Simulation summary

Compound  Space group  Functional  Formation energy per atom [eV per atom]
Sn8Ge3Si5  Pm  GGA-PBEsol  0.12